* Hf2SnN MAX phase [P63/mmc]: r²SCAN CIELAB lightness 79, CIE a* -4, colour coordinate b* -2, CIELAB chroma C* 4
* Zr5AgBi3 [P63/mcm]: r²SCAN CIELAB lightness 75, CIE a* 2, colour coordinate b* 4, CIELAB chroma C* 5